crystal, case, theory, remark, result
"alpha-cristobalite SiO2 (101) surface, single silanol coverage 4.9 /nm²", "reaction O-GaMe2* + NH3 → O-GaMe(NH2)* + CH4 (co-reactant's ligand exchange; following O-H* + GaMe3 → O-GaMe2* + CH4; the grafted Ga is bonded to one O and one OH of the surface), surface cell area 1.63 nm²", ωB97M-V//r2SCAN+rVV10 with a CCSD(T) cluster correction, r2SCAN+rVV10 missed its lab check on barriers, activation energy with respect to the adsorbed reactant 1.53 eV; saddle-point energy relative to the separated reactants 0.52 eV; activation energy of the reverse reaction starting from the adsorbed products 0.98 eV
otherwise H-covered Si(001)-2×1 with rebonded SB steps, "reaction SbCl3(g) → SbCl2* + Cl* (dissociative adsorption) at two neighbouring rebonded atoms at a step's foot (bare Si and bare Si), 4.73 nm² cell", r2SCAN+rVV10, this method missed its lab check on barriers; no saddle was found, activation barrier from the start of the path 0.00 eV